Computed values

VTiSi2 (space group Cmmm), Hf substituting for V, 1 in 8; r²SCAN; density of states within about 0.4 eV of the Fermi level: 0.634 states/eV per atom
bcc In(110) surface, 16.2 Å film; PBE; mean distance to the nearest neighbour: 3.285 Å; distance between the film's outermost nuclei: 13.50 Å; shortest distance between two atoms: 3.284 Å
In3Ga5Te3Se5 (space group P3m1), neutral Se vacancy (site 1 of 5), 48-atom cell, from the pure elements; PBE+D3(BJ); formation energy: 3.07 eV
Pb$_{2}$CdAs$_{2}$(100) surface (space group Cmc2$_{1}$, #36), 4.5 Å film; PBEsol; ionization potential: 3.79 eV
ZnBi$_{2}$Te$_{4}$ (space group R$\bar{3}$m, #166); rev-vdW-DF2; formation energy: -0.21 eV per atom
WMoS2Te2 (space group P-6m2), Cr substituting for W, 1 in 4; rev-vdW-DF2 (remark: doubtful); net spin moment of the cell: 0.241 μB; largest spin moment on one atom: 0.376 μB
MnP-type NiSi (space group Pnma), (100) surface, 10.4 Å film; PBE; surface energy: 2.09 J/m²
GeSi4C (space group Imm2); PBEsol (remark: doubtful); density of states within about 0.2 eV of the Fermi level: 0.079 states/eV per atom